compound	symmetry	case	functional	vacuum work function [eV]
Bi$_2$S$_2$Se	-	Br-for-Se substitution in a sheet, 1 in 7	PBEsol+D3(BJ)	4.82
SnRuCe (010) surface	#12	9.5 Å film	HSE	3.87
GeSi$_3$C$_3$Sn (010) surface	#38	10.3 Å film	GGA-PBEsol	4.87
Pd6Ag2B	Fm-3m	(111) surface, 9.3 Å film	r²SCAN	4.81
V$_2$S	#129	2D form, 2 layers	vdW-DF2	4.62
thorium nitride (ThN)	-	thin film exposing the (001) face, about 13 Å thick	HSE	1.63
Al$_3$PtFe$_2$ (110) surface	#123	8.2 Å film	DFT-LDA	4.86
Ag$_4$NiSc$_5$	-	thin film exposing the (110) face, about 9 Å thick (on the ordered crystal's own axes)	GGA-PBEsol	3.53